Formula & Symmetry & System & Functional & Electron work function [eV] \\
\hline
RuNbO4 & Cmmm & (010) surface, 9.9 Å film & PBE & 4.88 \\
WMoTe4 & Pmn21 & sheet, 2 layers & LDA & 4.66 \\
NaSnSb & P63mc & (10-10) surface, 14.9 Å film & PBE & 4.20 \\
Sc$_{2}$InN$_{3}$ & P2$_{1}$/m & (100) surface plane, 16.6 Å film & PBE & 4.88 \\